First-principles data

Q: What does r2SCAN+rVV10 give for Rb2SiTe5 (space group I4/mcm)?
A: The net spin moment is 0.0 μB/atom.